Computed values

Crystal; Case; Theory; Ni 3d character of the vertically ionized orbital [%]; Ni 4s character of the vertically ionized orbital [%]; RMS radius of the orbital vacated by vertical ionization [Å]
gaseous Ni(OH)2; name: dihydroxonickel; ωB97M-V//ωB97X-D3(BJ); 83; 12; 0.9